{"formula": "[Cd(C₆H₅O₂)(H₂O)₄]⁺ cation in water", "case": "distorted octahedral, singlet, ligand bound by 1 phenolic O and 1 phenolic OH, protonated at coordinated phenolic O; ligand, in any protonation state: catecholate", "xc": "ωB97M-V/SMD//B3LYP-D4 with no outer waters", "Cd partial atomic charge (IAO) [e]": 1.59, "IAO charge on the catecholate ligand [e]": -0.83, "average IAO charge per water ligand [e]": 0.06, "most positive IAO partial charge among the hydrogen atoms [e]": 0.433}